When the (H_i + O_i) complex in monoclinic HfO2 [P21/c, monoclinic] (N↑ − N↓ equivalent to 1 μB at q = +2 and 0 μB at q = +1, higher-lying local minimum at q = +1) is calculated with DD-r2SCAN (remark: the pair isn't bound at some charges; one charge is only metastable; the host also self-traps holes; such values missed their lab check), the E_opt (vertical), hole photoionization to the valence band from charge +2 is 2.99 eV.